First-principles data

Q: What does hybrid DFT (HSE06) give for Li at the Ga position in β-Ga2O3 [C2/m, #12] (at the Ga site with 4 O neighbors (average distance 1.84 Å), spin moment 2 μB in the 0 charge state and 1 μB in the -1 charge state) (remark: the carrier changes its orbital on the way; the host also self-traps holes; such barriers missed their lab check, and real ones can be far lower)?
A: The E_b (Marcus), hole capture, q = -1 is 0.01 eV.

Q: What does DFT (r2SCAN) give for a Ge dangling bond (backed by two Si and one Ge) with added H near the interface of SiO2 on relaxed Si0.25Ge0.75(001) (1.4 Å from interface 1 on the Si0.25Ge0.75 side) (remark: one site in one model; a lower structure may be missing; the same calculation in HSE06 missed its lab check)?
A: The binding energy of H relative to a free H atom (positive if bound), charge state 0 before and after binding is 3.10 eV, the energy released on binding a free H atom when E_F lies at the top of the Si0.25Ge0.75 valence band is 3.10 eV, the binding energy relative to an isolated H atom with the Fermi level at midgap of Si0.25Ge0.75 (positive = bound) is 3.10 eV and the energy cost of removing the bound H as a free atom with E_F at the conduction band edge of Si0.25Ge0.75 is 2.91 eV.

Q: What does harmonic transition-state theory on RPBE//rev-vdW-DF2 give for the carbon-depositing step CCCHCHCC* → CCHCHCC* + C* on the (111) face of molybdenum?
A: The log₁₀ of the forward rate constant k_f (s⁻¹) at 200 °C is 1.8, the log₁₀ of the forward rate constant k_f (s⁻¹) at 300 °C is 3.8, the log₁₀ of the forward rate constant k_f (s⁻¹) at 400 °C is 5.2 and the common logarithm of the rate constant of the back reaction in s⁻¹ per site, at 300 °C and unit coverages is 8.9.

Task: estimate the DD-r2SCAN result for substitutional Sn in diamond cubic Si [Fd-3m, #227] (most stable configuration of each charge state).
Answer: V_rel (q = 0) 11.6 Å^3, slope of the defect formation energy versus biaxial strain in the (001) plane (tensile positive) for charge state 0 -91 meV/% and slope of defect formation energy vs. axial tensile strain, uniaxial stress in the [110] direction, q = 0 -42 meV/%

Q: What does HISS give for As at the N position in β-Si3N4 (at the N site with 3 Si neighbors (average distance 1.73 Å), spin moment 0 μB in the +2 charge state and 1 μB in the +1 charge state) (remark: one charge is never the lowest (negative U); such values missed their lab check)?
A: The PL FWHM (0 K, electron capture, initial charge +2) is 0.66 eV and the luminescence band width at 0 K for capture of a hole by the defect with charge +1 is 0.44 eV.

Q: What does DFT (r2SCAN) give for a vacant Si site in Pd2Si [P-62m, #189] (site point group -62m, Wyckoff multiplicity 1) (remark: the crystal distorts easily, so it may depend on the cell)?
A: The relaxation volume in a 108-site supercell is -8.0 Å^3.

Q: What does B3LYP-D4/C-PCM with no outer waters give for aqueous [Al(HO2)(OH)(H2O)4]⁺ (octahedral, singlet, ligand bound by 1 O, protonated at O; ligand, in any protonation state: peroxide)?
A: The interatomic distance from Al to the ligand's O donor atom is 1.854 angstrom, the d(Al–OH) is 1.779 angstrom, the minimum Al–O(H2O) bond distance is 1.957 angstrom and the maximum Al–O(water) bond length is 1.990 angstrom.

Task: estimate the r2SCAN-D4//ωB97X-D3(BJ) result for the gas-phase dissociative ionization e⁻ + Ti(C5Me5) → Ti⁺ + C5Me5 + 2 e⁻ (remark: not checked against measurements; a ground state's spin is unsure).
Answer: thermochemical threshold at 0 K 9.94 eV

Task: estimate the rev-vdW-DF2 result for an adlayer of NH2 on Mo/Si-terminated tetragonal MoSi2(110) (1.25 nm² cell) (remark: not checked against measurements; the surface itself rearranges; at best metastable in rev-vdW-DF2).
Answer: mean energy of formation per adsorbate from NH3(g) and H2(g) at 15.2 per nm² 0.06 eV

Q: What does transition-state theory on optB88-vdW//r2SCAN+rVV10 give for the reaction MoOF4 → MoOF3* + F* at a full inhibitor layer of aniline (bound by aniline + OH* → C6H6N* + H2O; 4.5 per nm²) on amorphous Al2O3 with 7.2 OH per 100 Å² of surface (1.11 nm² supercell, gas pressure 10 Pa) (remark: not checked against measurements; from a constrained structure, not a true saddle; in the adsorbed product the ligand only bridges to the surface; one patch of a glass that a learned potential made; the product can fall back, so it assumes a further step that takes 1 s; the slab has a lower form; the top may be a constrained point on the way into the layer; with estimated vibrations)?
A: The log10 of the net rate per site in s⁻¹ at 250 °C, for this reaction in the absence of competing ones is -13.6, the log10 of the net rate per site in s⁻¹ at 400 °C, for this reaction in the absence of competing ones is -13.7 and the log10 of the net rate per site in s⁻¹ at 550 °C, for this reaction in the absence of competing ones is -13.8.

Task: estimate the harmonic transition-state theory on r2SCAN+rVV10//rev-vdW-DF2 result for Mo(PF3)5* → Mo(PF3)4* + PF3* on Si-terminated Mo3Si(110) (remark: the same calculation in rev-vdW-DF2 missed its lab check on barriers; a ligand is bound by another atom than usual).
Answer: log₁₀ of the forward rate constant k_f (s⁻¹) at 200 °C 12.4, log₁₀ of the forward rate constant k_f (s⁻¹) at 300 °C 12.4 and log₁₀ of the forward rate constant k_f (s⁻¹) at 400 °C 12.4

Q: What does PBE0-D3(BJ)//ωB97X-D3(BJ) give for the gas-phase dissociative electron attachment e⁻ + ZrCl3(OMe) → ZrCl2(OMe)⁻ + Cl (remark: not checked against measurements)?
A: The thermochemical threshold at 0 K is 4.16 eV.

Task: estimate the DFT (r2SCAN) result for W diffusing by the vacancy mechanism in Cu [Fm-3m, #225] (replacing copper, with a copper-site vacancy as its partner).
Answer: Bader charge of W in the lowest-energy configuration 0.61 e, local magnetic moment on W in the most stable configuration 0.0 Bohr magnetons, relaxation volume in the lowest-energy state 2.0 Å^3 and closest W-Cu contact in the lowest-energy structure 2.56 angstrom

Task: estimate the rev-vdW-DF2 on r2SCAN+rVV10 geometries result for the reaction Si-C + NH3 → Si-NH2 + H-C of one molecule with one Si-C bond in amorphous organosilica (SiCOH) with a quarter of its siloxane linkages replaced by Si-CH2-Si (represented by Si32C16O48H32) (single site chosen for a low-energy transition state: bond length 1.88 Å, Si under attack with 1 O and 3 C neighbors, departing C with 2 H and 2 Si neighbors and angles to the bond of 103°, 112° and 120°) (remark: not checked against measurements; the glass is a bond-switching model).
Answer: pre-reactive complex energy relative to the separated reactants (free molecule and empty glass) 0.78 eV

Q: What does DFT (r2SCAN) give for a free-standing [001] NW (diameter 0.56 nm) of TiSi2 [Fddd, #70] (axes chosen so that a < b < c, 15-atom Ti5Si10 repeat unit) (remark: partly reconstructed from the ideal cut; magnetic here, unlike the bulk, perhaps spuriously)?
A: The largest local magnetic moment on any atom is 0.52 Bohr magnetons, the lowest site magnetic moment (largest moment taken as positive) is -0.28 Bohr magnetons and the sum of local magnetic moments per 15-atom cell is 0.02 Bohr magnetons.

Q: What does optB88-vdW on rev-vdW-DF2 geometries give for an ordered monolayer of the alcohol C12H26O (R-OH → RO* + H*, R = dodecyl, H* on a surface anion) on bare (001) surface of the monoclinic polymorph of HfO2 (remark: not checked against measurements; a small difference, which magnifies errors; at one density or more, includes a rearrangement of the surface)?
A: The differential reaction energy per molecule from 2.53 to 3.79 molecules/nm² (negative = favorable) is -3.4 eV.

Q: What does harmonic transition-state theory on r2SCAN+rVV10//rev-vdW-DF2 give for the surface reaction CH2CHCCH2_ads → CH2CCHCH_ads + H_ads on single-crystal Ru(10-15) (remark: the same calculation in rev-vdW-DF2 missed its lab check on barriers)?
A: The log₁₀ of the forward rate constant k_f (s⁻¹) at 200 °C is 11.3, the log₁₀ of the forward rate constant k_f (s⁻¹) at 300 °C is 11.6, the log₁₀ of the forward rate constant k_f (s⁻¹) at 400 °C is 11.9 and the common logarithm of the rate constant of the back reaction in s⁻¹ per site, at 300 °C and unit coverages is 7.0.

Q: What does ωB97M-V without VV10//ωB97X-D3(BJ) give for gaseous GeCl2Br2 (name: dibromodichlorogermane)?
A: The permanent electric dipole moment is 0.41 D.

Q: What does ωB97M-V//ωB97X-D3(BJ) give for gaseous MoF2Cl⁺ (cation of: chlorodifluoromolybdenum)?
A: The 2S+1 (ground state) is 3.

Task: estimate the harmonic transition-state theory on optB88-vdW//rev-vdW-DF2 result for the elementary step B2* → 2 B* on CoSi(100) with mixed Co/Si termination (remark: the same calculation in rev-vdW-DF2 missed its lab check on barriers; the surface itself rearranges; the saddle has no imaginary mode on a rigid slab; a lower path, on which other bonds change too, may exist; the barrier may be far too high, as the path may not begin at the reactant's lowest pose).
Answer: log₁₀ of the forward rate constant k_f (s⁻¹) at 200 °C -9.1, log₁₀ of the forward rate constant k_f (s⁻¹) at 300 °C -5.2 and log₁₀ of the forward rate constant k_f (s⁻¹) at 400 °C -2.5

Q: What does DFT (r2SCAN) give for an O atom (neighbours Ga at 1.87 Å (which has 5 O), In at 2.10 Å (6 O), In at 2.10 Å (5 O); 2.39 Å from the defect) at an O vacancy (charge +2; the missing O was bonded to 3 In and 1 Zn; nearest metals In at 2.4 Å, In at 2.4 Å, In at 2.5 Å, Zn at 2.5 Å and Zn at 3.2 Å) in In-Ga-Zn oxide (amorphous, 4:1:1 metal atomic ratio) (remark: such values missed their lab check; a learned potential made the glass; the sign means little, as η is near 1)?
A: The ¹⁷O quadrupole coupling C_Q (eQV_zz/h) is 4.47 MHz and the electric field gradient asymmetry parameter is 0.88.

Q: What does PBE0-D3(BJ)/SMD//B3LYP-D4 give for the aqueous cleavage of the Si-C bond of Si(OH)3-CH2Cl (a cluster model of a low-k film, as made or after a plasma) by water (microsolvated by 3 additional waters, in pure water, associative channel) (remark: this method missed its lab check)?
A: The Gibbs free energy barrier at 25 °C (largest rise from the reactants or any preceding minimum) is 165.0 kJ mol⁻¹ and the log10 of the pseudo-first-order Eyring rate constant per bond in s⁻¹ at 25 °C in pure water is -16.1.

Task: estimate the DFT (r2SCAN) result for the intrinsic SF on (111) in Ge [Fd-3m, #227] (short repeat cell).
Answer: dilatation normal to the fault plane 0.037 angstrom

Q: What does DFT (r2SCAN) give for Mo_Si-V_Si pair in Mo5Si3 [I4/mcm, #140] (remark: not checked against measurements)?
A: The binding energy (Si vacancy and Mo on Si's site, positive if bound) is 0.06 eV.

Q: What does harmonic transition-state theory on rev-vdW-DF2 give for the reaction CNH2* → NH2* + C* on Si-terminated NbSi2(10-12) (remark: this method missed its lab check on barriers; the surface itself rearranges)?
A: The log₁₀ of the forward rate constant k_f (s⁻¹) at 200 °C is 1.6, the log₁₀ of the forward rate constant k_f (s⁻¹) at 300 °C is 3.6 and the log₁₀ of the forward rate constant k_f (s⁻¹) at 400 °C is 5.0.

Q: What does HSE06 ΔSCF on r2SCAN+rVV10 geometries give for a C atom (bonded to 3 H and C; C-C 1.51 Å) of intact adsorbed AlMe2(OiPr) on a-SiO2 (4.1 Si-CH3/nm²) (surface coverage 0.69 nm⁻²) (remark: its lab check passed, but had no case like this; one small patch, and a learned potential made the glass)?
A: The carbon 1s ionisation energy referred to the adsorbate-free surface's vacuum level after calibration against a single measured line is 290.19 eV.

Task: estimate the ωB97X-D3(BJ) result for gaseous GeH3Me (name: methylgermane).
Answer: Ge(center)–H(ligand) distance 1.537 angstrom, Ge–C distance 1.952 angstrom, C–Ge–H valence angle 110 deg and H–Ge–H angle 109 deg

Task: estimate the ωB97M-V/C-PCM//B3LYP-D4 result for the aqueous oxidation of the Si-H bond of Si(OSiH3)(SiH3)(OH)-H (a cluster model of silicon with oxygen) by H2O2 (3 extra explicit H2O, [etchant] = 1 M, multistep oxidation pathway) (remark: this method missed its lab check).
Answer: ΔG of the reactant complex vs. separated reactants (25 °C) 26.8 kJ mol⁻¹, ΔG of the adduct intermediate with respect to the separate reactants at 25 °C 68.1 kJ mol⁻¹, Gibbs free energy change from the separate reactants to transition state 2 (O–H bond formation, Si–H and O–O bond rupture, H transfer) at 25 °C 122.4 kJ mol⁻¹ and ΔG_PC relative to isolated reactants (T = 25 °C) -437.2 kJ mol⁻¹

Q: What does DFT (r2SCAN) give for an O atom (bonded to 2 In and 2 Ga; 3.13 Å from the defect) at an O vacancy (charge +2; the missing O was bonded to 2 In, 1 Ga and 1 Zn; nearest metals In at 2.1 Å, Zn at 2.4 Å, Ga at 2.4 Å, In at 2.7 Å and In at 3.5 Å) in In-Ga-Zn oxide (amorphous, 2:1:1 metal atomic ratio) (remark: such values missed their lab check; a learned potential made the glass; the structure isn't a minimum in HSE06)?
A: The ¹⁷O quadrupole coupling C_Q (eQV_zz/h) is 3.40 MHz and the electric field gradient asymmetry parameter is 0.55.

Q: What does r2SCAN+rVV10 give for wurtzite AlN with 12.5% Mg and 12.5% Sn on the cation sublattice (cell relaxed to zero stress, single Al36Mg6Sn6N48 SQS, all units switched together via the layered hexagonal phase) (remark: not checked against measurements)?
A: The energy barrier for polarization reversal is 214.8 meV per formula unit, the energy offset of the reversed-polarization state from the starting state, without dopant migration is -6.4 meV per formula unit and the c-axis spontaneous polarization, half the polarization change on switching is 127.6 μC/cm².

Q: What does scalar-relativistic MP2 give for the Be + Ge system (two neutral atoms in free space) (zero of energy at infinitely separated atoms, lowest electronic state obtained) (remark: not checked against measurements)?
A: The interaction energy ΔE_int at 0.8 Å is 61.88 eV, the interaction energy ΔE_int at 0.9 Å is 40.45 eV, the interaction energy ΔE_int at 1 Å is 27.36 eV, the interaction energy ΔE_int at 1.1 Å is 18.87 eV, the interaction energy ΔE_int at 1.2 Å is 13.06 eV and the interaction energy ΔE_int at 1.3 Å is 8.730 eV.

Task: estimate the DFT (r2SCAN) result for chlorine interstitial (Cl_i) in amorphous InGaZnO4 (charge -1, as a chloride ion, with Cl bonded to In at 2.58 Å) (remark: a learned potential made the glass).
Answer: highest local vibrational mode frequency of the defect (harmonic, frozen host) 224 cm-1 and q_Bader of that Cl -0.70 e